Computed values

Formula  System  Functional  Remark  Fermi-level-independent charge state in the band gap of amorphous InGaZnO4 [e]
substitutional W on an Ga site with added H near the amorphous HfO2/amorphous InGaZnO4 interface  depth in a-InGaZnO4 = 1.4 Å, relative to interface 1  TASK  one site in one model; shallow levels aren't counted; includes a wider rearrangement of the stack  4